First-principles data

| Compound | Space group | Method | Result |
|---|---|---|---|
| Y4Ni2Ge4Bi | C2/m | DFT-r2SCAN | closest Ni–Ge contact distance 2.39 Å; closest Y–Ge contact distance 2.93 Å; closest Ge–Bi contact distance 3.05 Å |
| Tl2CoF6 | C2/m | r2SCAN+U | closest Co–F contact distance 1.83 Å; closest Tl–F contact distance 2.45 Å |
| Sc2AuGe2 | P4/mbm | DFT-r2SCAN | NN Ge–Ge separation 2.49 Å; closest Au–Ge contact distance 2.65 Å; closest Sc–Ge contact distance 2.76 Å |
| MnC6N2H4Br2 | P21 | r2SCAN+rVV10 | closest C–H contact distance 1.08 Å; closest C–N contact distance 1.15 Å; NN C–C separation 1.38 Å; closest Mn–N contact distance 2.18 Å; closest Mn–Br contact distance 2.65 Å |
| HoNiSb2 | P4/nmm | DFT-r2SCAN | closest Ni–Sb contact distance 2.53 Å; NN Sb–Sb separation 3.06 Å; closest Ho–Ni contact distance 3.10 Å |
| Ni8ZrMg3 | P3m1 | DFT-r2SCAN | NN Ni–Ni separation 2.37 Å; closest Mg–Ni contact distance 2.73 Å; closest Zr–Ni contact distance 2.77 Å |
| CrFe2Cl8 | Cm | r2SCAN+U+rVV10 | closest Fe–Cl contact distance 2.14 Å; closest Cr–Cl contact distance 2.31 Å |
| EuMnFeCmO6 | F-43m | r2SCAN+U | closest Mn–O contact distance 1.88 Å; closest Fe–O contact distance 1.96 Å; closest curium–oxygen separation 2.71 Å; closest Eu–O contact distance 2.71 Å |